DFT results

## BaYAu (P4/nmm)
r2SCAN meta-GGA results
L*: 73
CIELAB a*: 1
CIELAB b*: -4
C*_ab: 4

## MnAuAl (P4/mmm)
r2SCAN meta-GGA results
L*: 81
CIELAB a*: -3
CIELAB b*: 5
C*_ab: 6